Q: What does MS0 give for a two-dimensional crystal of In2SiS3 (space group P-1) (layer count 1)?
A: The conduction band minimum below the vacuum level is 2.64 eV.

Task: estimate the DFT-LDA result for BaMgBiH(100) (space group P4/nmm) (9.4 Å thick layer).
Answer: conduction band minimum below the vacuum level 2.56 eV

Task: estimate the HSE06 hybrid DFT result for Cs4ZnAs2(11-20) (space group R-3m) (9.2 Å thick layer).
Answer: conduction band minimum below the vacuum level 1.90 eV

Task: estimate the HSE06 hybrid DFT result for AgCuGeSe3(010) (space group Cc) (18.1 Å thick layer).
Answer: conduction band minimum below the vacuum level 4.71 eV

Q: What does BLYP give for Li replacing Cu in a sheet of copper germanate (on 1 of 6 sublattice sites)?
A: The conduction band minimum below the vacuum level is 6.22 eV.

Q: What does MGGAC give for AgTlO2(11-20) (space group R-3m) (5.1 Å thick layer)?
A: The conduction band minimum below the vacuum level is 4.72 eV.

Task: estimate the DFT (PBEsol) result for the (11-20) surface of CsCaSbCl6 (space group P312) (10.5 Å film).
Answer: conduction band minimum below the vacuum level 3.63 eV

Task: estimate the r2SCAN meta-GGA result for YAuO2(11-20) (space group R-3m) (12.4 Å thick layer).
Answer: conduction band minimum below the vacuum level 1.72 eV

Task: estimate the DFT-LDA result for mercuric selenide(110) (space group Pmn2_1) (7.8 Å thick layer).
Answer: conduction band minimum below the vacuum level 4.88 eV

Task: estimate the DFT-LDA result for AlB2PAs2(100) (space group Imm2) (8.8 Å thick layer).
Answer: conduction band minimum below the vacuum level 4.84 eV

Q: What does SG4 give for BiInS3(001) (space group Pnma) (13.0 Å thick layer)?
A: The conduction band minimum below the vacuum level is 4.02 eV.

Q: What does DFT (PBEsol) give for LiF2H(10-10) (space group R-3m) (4.3 Å thick layer)?
A: The conduction band minimum below the vacuum level is 1.93 eV.

Q: What does r2SCAN+D4 give for GaBNP(11-20) (space group P3m1) (4.8 Å thick layer)?
A: The conduction band minimum below the vacuum level is 4.08 eV.

Q: What does r2SCAN meta-GGA give for Al2GeSe(110) (space group I-42d) (8.1 Å thick layer)?
A: The conduction band minimum below the vacuum level is 4.13 eV.

Task: estimate the DFT-LDA result for wurtzite lithium bromide(10-10) (7.2 Å thick layer).
Answer: conduction band minimum below the vacuum level 2.72 eV

Task: estimate the DFT (PBEsol) result for half-Heusler lithium magnesium nitride(110) (8.8 Å thick layer).
Answer: conduction band minimum below the vacuum level 2.84 eV

Task: estimate the rVV10 result for a two-dimensional crystal of BiInTe3 (space group P2_1/m) (2-layer stack).
Answer: conduction band minimum below the vacuum level 4.95 eV

Q: What does HSE06 hybrid DFT give for Rb2PdSe2(100) (space group Immm) (3.8 Å thick layer)?
A: The conduction band minimum below the vacuum level is 3.36 eV.

Task: estimate the r2SCAN meta-GGA result for CsLuTe2(11-20) (space group R-3m) (4.4 Å thick layer).
Answer: conduction band minimum below the vacuum level 2.36 eV

Task: estimate the DFT-LDA result for a two-dimensional crystal of ordered Sn0.5Ge0.5Te (space group Pmc2_1) (2-layer stack) (remark: doubtful: the cells may differ in a second way, such as a distortion that only some of them made, so their differences needn't come from the stated change).
Answer: conduction band minimum below the vacuum level 3.57 eV

Q: What does r2SCAN meta-GGA give for a (001) film of RhAsTe (about 12 Å thick, with Bi for the outermost As)?
A: The conduction band minimum below the vacuum level is 4.38 eV.

Task: estimate the r2SCAN meta-GGA result for the (100) surface of BaMgO2 (space group P4/nmm) (5.9 Å film).
Answer: conduction band minimum below the vacuum level 1.16 eV

Task: estimate the EV93 result for a two-dimensional crystal of Ti2Pt3Se10 (space group C2/m) (2-layer stack).
Answer: conduction band minimum below the vacuum level 4.53 eV

Task: estimate the DFT (PBEsol) result for AgZnInSe3(010) (space group Cm) (6.2 Å thick layer).
Answer: conduction band minimum below the vacuum level 4.33 eV